Formula & Space group & Case & observed & Functional & Remark & Result \\
\hline
alpha-LiAlO2 & R-3m & gap: G0W0, wavelength: 150, thickness: 500 & - & G0W0@r2SCAN & - & theoretical E$_{g}$ (G0W0, target gap for shifting the spectrum) 10.10 eV \\
InGaAsP & R3m, #160 & - & - & HSE06 & - & theoretical minimum vertical gap between the valence and conduction bands 0.71 eV; theoretical band gap with SOC 0.59 eV \\
TiNiAs & Pnma, #62 & - & - & r2SCAN+rVV10 & - & magnetization M 0.00 μB per atom \\
AgHg$_{2}$BSe$_{4}$ & I$\bar{4}$, #82 & - & - & r2SCAN+rVV10 & - & D$_{calc}$ 7.31 g/cm^3; decomposition energy (negative if stable) 49 meV atom⁻¹; crystal binding energy relative to isolated atoms 2.88 eV per atom \\
Cd$_{3}$Se$_{2}$S & P3m1, #156 & - & - & G0W0 with spin-orbit coupling & - & theoretical E$_{gap}$ 1.70 eV \\
wurtzite ZnO & P63mc & - & cohesive energy = 3.78 eV per atom (printed per chemical bond, four bonds per atom pair) & AFQMC on cohesion (with the RPA's size correction) & - & cohesive energy from auxiliary-field quantum Monte Carlo 3.80 eV per atom; fraction of the cohesive energy due to electron correlation 40.1 % \\
chalcopyrite cadmium germanium diphosphide(110) surface & I$\bar{4}$2d, #122 & - & - & r2SCAN & - & ionisation energy 5.60 eV \\
Mg$_{2}$Pt$_{3}$Sn$_{2}$ & R3m, #160 & - & - & r2SCAN & - & E$_{form}$ -0.71 eV per atom \\
MgMnGe & P4/nmm, #129 & double counting: following, bands: r2scan, kelvin: 600 & - & r2SCAN+DMFT at 600 K & - & proportion of states on the magnetic ions at the poorer edge of the DMFT band gap, defined as 0 if the gap is absent or set by a broad band 0.00 % \\
SrCo4As12 & Im-3 & - & - & r2SCAN & - & magnetization M 0.12 μB per atom \\
double perovskite barium magnesium tungstate & - & - & - & r2SCAN & - & E$_{form}$ -3.01 eV per atom \\
FeCoPd$_{6}$ & P4/mmm, #123 & - & - & r2SCAN & - & bulk modulus B$_{0}$ 182 GPa \\
Li3CrO4 & Pmn21 & - & - & DFT (HSE06) & - & HSE06 generalized Kohn–Sham gap underlying the G₀W₀ calculation 2.39 eV \\
Ba$_{6}$ZrS$_{8}$ & Fm$\bar{3}$m, #225 & - & - & HSE06 & - & theoretical E$_{gap}$ 3.18 eV \\
Ra$_{2}$CoNi$_{4}$Ge$_{4}$ & C2/m, #12 & - & - & r2SCAN & the magnetic order is undecided & magnetization M 0.15 μB per atom \\
BeFeTe$_{2}$ & P$\bar{4}$m2, #115 & - & - & r2SCAN+rVV10 & - & shear modulus G 26 GPa; Young's modulus E 67 GPa \\